Calculated properties

## HfO2(-111) (monoclinic, hydroxylated, 2.3 terminal OH nm⁻² + 2.3 bridging OH nm⁻²), surface O atom (bonded to 3 Hf, and to W of the adsorbate; 1.0 Å below the adsorbate-free surface's top heavy atom) beside the adsorbed product of the step O-H* + WCl5 → O-WCl4* + HCl, areal coverage of 0.76 per square nanometer
HSE06 ΔSCF on r2SCAN+rVV10 geometries results
remark: its lab check passed, but had no case like this; the product may have lower forms
O 1s binding energy (referenced to the vacuum level of the adsorbate-free surface, calibrated to one measured line): 535.80 eV
XPS chemical shift of O 1s from the substrate component: 0.61 eV

## a-In-Ga-O (cation ratio In:Ga = 1:5), O atom (neighbours Ga at 1.87 Å (which has 4 O), Ga at 1.90 Å (4 O), Ga at 2.03 Å (3 O); 2.57 Å from the defect) at an O vacancy holding one H (charge -1; as H on metal; the missing O was bonded to 1 In and 2 Ga; nearest metals In at 1.9 Å, Ga at 2.0 Å, Ga at 2.8 Å, Ga at 3.5 Å and Ga at 3.6 Å)
HSE06 on r2SCAN geometries results
remark: such values missed their lab check; a learned potential made the glass; it may ionize in a larger cell; metals trap two of the electrons, and in HSE06 such forms are almost never as stable as charge +1
nuclear quadrupole coupling constant C_Q of ¹⁷O: 5.01 MHz
asymmetry ηQ of the quadrupole coupling tensor: 0.44

## (101) surface of α-cristobalite SiO2 with 4.9 Q³ silanols/nm², band of the antisymmetric Si-O stretch of O bonded to Mg and two Si (mixed with the bend of OH bonded to Si; 2 modes per cell) at the reacting site before the step Mg-O-H* + HfCl4 → Mg-O-HfCl3* + HCl (earlier: MgCp2 binds at O-H and loses Cp as CpH, then H2O replaces the grafted group's Cp with OH, releasing CpH), cell area 1.6 nm²
rev-vdW-DF2 results
remark: other bonds also changed, which the equation doesn't show
average length of the stretching bonds: 1.672 Å

## decomposition of NH3* to NH2* + H* over Al/Co-terminated CoAl(110) in the presence of coadsorbed AlCl (6.6 nm⁻²), surface cell area 0.91 nm²
rev-vdW-DF2 results
remark: not checked against measurements
energy of reaction with all species adsorbed separately: -0.18 eV

## non-crystalline In–Ga–Zn oxide with [In]:[Ga]:[Zn] = 3:2:1, O atom (bonded to 2 In and 1 Ga at 1.81 to 2.14 Å), non-defective cell, melt-quench realization 7
r2SCAN with semicore states results
remark: such values missed their lab check; a learned potential made the glass
nuclear quadrupole coupling constant C_Q of ¹⁷O: 5.21 MHz

## (111)-oriented Si with 100% of its top-layer atoms carrying one OH apiece, etch step (*Si)3Si(OH) + H2O(g) → (*Si)2Si(OH)2 + *SiH (H2O breaking the Si-Si back bond), 1.15 nm² surface cell
HSE06-D3(BJ)//r2SCAN+rVV10 with a ωB97M-V cluster correction results
remark: not checked against measurements
adsorption energy of the pre-reaction complex (negative if exothermic): -0.75 eV
product energy minus the sum of the isolated reactant energies: -0.53 eV

## Ru substituting for Si at the (211) twin boundary in C11b MoSi2, one solute atom per 0.85 nm²
DFT (PBEsol) results
remark: not checked against measurements
change in Griffith work of interfacial separation per solute atom (Rice-Wang, negative if embrittling), solute kept at the site where cleavage finds it: 1.17 eV

## a-In-Ga-O (cation ratio In:Ga = 1:2), O atom (bonded to 1 In and 3 Ga; 2.59 Å from the defect) at interstitial H (charge -1; as H on metal; nearest metals Ga at 1.5 Å, Ga at 1.9 Å, Ga at 2.8 Å, In at 3.0 Å and Ga at 3.1 Å)
LAK on r2SCAN geometries results
remark: such values missed their lab check; a learned potential made the glass; usually not the lowest form at this charge
nuclear quadrupole coupling constant C_Q of ¹⁷O: 1.79 MHz

## reaction Ru(CH3)Cp(CO)2* → Ru(CH2)Cp(CO)2* + H* on Ru(0001) precovered with 10.1 O per nm², surface cell area 1.59 nm²
rev-vdW-DF2 results
remark: this method missed its lab check on clean surfaces' barriers; any barrier to entering the layer is left out
energy of the activated complex relative to the reactant in the gas phase: 0.27 eV

## the aqueous cleavage of the Si-O bond of Si(OSiH3)(CH3)2-OSiH3 (a cluster model of a low-k organosilicate) by HF2⁻ with NH4⁺, 3 further explicit waters, etchant at 1 mol/L, its parts already together, associative path
LC-ωPBE-D3(BJ)/SMD//B3LYP-D4 results
remark: this method missed its lab check
Gibbs free energy of association of the separated reactants into the reactant complex at 25 °C: 28.0 kJ mol⁻¹
Gibbs free energy of the first transition state (Si-F bond formation and H transfer) relative to the separated reactants at 25 °C: 82.9 kJ mol⁻¹
ΔG of the adduct intermediate with respect to the separate reactants at 25 °C: 69.2 kJ mol⁻¹
G(TS2) − ΣG(isolated reactants) for Si–O bond breaking with 2 H transfers at 25 °C: 75.0 kJ mol⁻¹
Gibbs free energy of the product complex relative to the separated reactants at 25 °C: 36.0 kJ mol⁻¹

## Ir(111) surface, no adsorbates or surface termination groups, reaction CCTBA → CO* + C11H10Co2O5* (dissociative adsorption), 1.02 nm² surface cell
rev-vdW-DF2//r2SCAN+rVV10 results
remark: r2SCAN+rVV10 missed its lab check on barriers; the saddle may be that of another motion
activation barrier from the adsorbed state: 0.32 eV
ΔETS with reactants at infinite separation as reference: -0.27 eV
ΔE‡_rev: 2.61 eV
overall activation energy, largest rise from any state to a later one: 0.32 eV

## non-crystalline In–Ga–Zn oxide with [In]:[Ga]:[Zn] = 1:4:1, O atom (bonded to 1 In and 2 Ga; 3.76 Å from the defect) at interstitial H (charge +1; as a hydroxyl; nearest metals Ga at 2.4 Å, Ga at 2.4 Å, Ga at 2.8 Å, Zn at 2.9 Å and Ga at 3.0 Å)
LAK on r2SCAN geometries results
remark: such values missed their lab check; a learned potential made the glass
nuclear quadrupole coupling constant C_Q of ¹⁷O: 5.81 MHz

## β-Si3N4(0001) surface with 6.0 NH2/nm² and 6.0 NH/nm², reaction N-H* + Sn(tBu)(NMe2)3 → N-Sn(tBu)(NMe2)2* + HNMe2 (first ligand exchange), 1.50 nm² supercell
HSE06-D3(BJ)//r2SCAN+rVV10 with a ωB97M-V cluster correction results
remark: r2SCAN+rVV10 missed its lab check on barriers
Ea (from the adsorbed state): 1.36 eV
saddle-point energy relative to the reactant asymptote: 0.36 eV
E(TS) − E(adsorbed products): 0.40 eV

## non-crystalline In–Ga–Zn oxide with [In]:[Ga]:[Zn] = 4:1:1, O atom (of a hydroxyl; neighbours Ga at 2.05 Å (which has 6 O), In at 2.26 Å (5 O), In at 2.34 Å (6 O); H at 0.991 Å; 0.99 Å from the defect) at interstitial H (charge +1; as a hydroxyl; nearest metals Ga at 2.7 Å, In at 2.7 Å, In at 2.8 Å, In at 2.9 Å and In at 3.0 Å)
LAK on r2SCAN geometries results
remark: such values missed their lab check; a learned potential made the glass; includes a lasting rearrangement of the glass
nuclear quadrupole coupling constant C_Q of ¹⁷O: -4.97 MHz
asymmetry ηQ of the quadrupole coupling tensor: 0.63

## the reaction Hf(NH3)Cl2* → Hf(HCl)(NH2)Cl* on Hf/N-terminated HfN(100)
harmonic transition-state theory on RPBE//rev-vdW-DF2 results
remark: only an estimate, as no saddle converged
log10(kf/s⁻¹) at 200 °C: -3.0
log10(kf/s⁻¹) at 300 °C: -0.2
log10(kf/s⁻¹) at 400 °C: 1.8
base-10 logarithm of the reverse reaction rate constant in s⁻¹ at 300 °C: 12.2

## hydroxylated MgO(111), with 13.1 bridging OH per nm², band of the bend of OH bonded to three Mg (mixed with the bend of OH bonded to Hf and three Mg; the 4th highest in wavenumber of 4 such; 6 modes per cell) at the reacting site after the step O-H* + Hf(NMe2)4 → O-Hf(NMe2)3* + HNMe2, 0.9 nm² cell
r2SCAN+rVV10 results
remark: not checked against measurements; the product may have lower forms; less sure, as it couples to atoms that were held
infrared band strength per cell for out-of-plane polarisation: 27 km/mol